First-principles data

formula	space group	case	theory	remark	result
Sn3GeS2Se6	#156	-2.4% uniaxial deformation along [1-100]	r2SCAN+D3(BJ)-ATM	-	V/N 24.6 Å³/atom
sodium manganese trichloride	#148	biaxially strained by -3% in the (11-20) plane	r2SCAN+rVV10	-	maximum site-projected spin moment 4.566 μB
CaMg5As4	P-3m1	-4.5% biaxial strain in the (10-10) plane, other dimensions held	DFT (PBEsol)	-	theoretical energy band gap 0.68 eV
WTiZrSnS8	#2	-	DFT (PBEsol)	doubtful: the cell and its end members may not have kept one structure	ΔH_mix relative to WTiSn2S8 (C2/m) and WTiZr2S8 (C2/m) -1.217 meV/atom
CsZnTlH4	I4mm	-	DFT (PBEsol)	-	directional harmonic mean hole mass ⟨1/m_h*⟩⁻¹ 0.502 m_0
cubic titanium disulfide	-	under +2.25% shear between [110] and [001]	DFT (PBEsol)	-	lowest zone-center optical phonon frequency (negative if imaginary) 69.18 1/cm
Ga2AlP3	I-4m2	-0.75% biaxial strain in the (001) plane	r2SCAN meta-GGA	-	strain perpendicular to the (001) plane 0.686 %
Al3P2Sb	#156	-2.4% uniaxial deformation along [11-20]	r2SCAN meta-GGA	-	E(ε) − E(0) 5.065 meV/atom; uniaxial stress (+ tensile, − compressive) -2.931 GPa
Sc3Sb2Se	#71	-	PET-OMAD-S (machine-learned potential)	-	V/N 22.8 Å³/atom
CdZnSeTe	#160	biaxially strained by +1.6% in the (10-10) plane	DFT-LDA	-	V/N 28.2 Å³/atom
RbMgAgTe2	I-4m2	+1% uniaxial strain along [001]	r2SCAN meta-GGA	doubtful: two programs disagree under PBEsol	birefringence n_∥ − n_⊥ relative to the optic axis -0.155
CsRbSc2O4	#187	-	N12	-	⟨ε_∞⟩ 4.238; directionally averaged long-wavelength refractive index 2.059; birefringence n_∥ − n_⊥ relative to the optic axis -0.132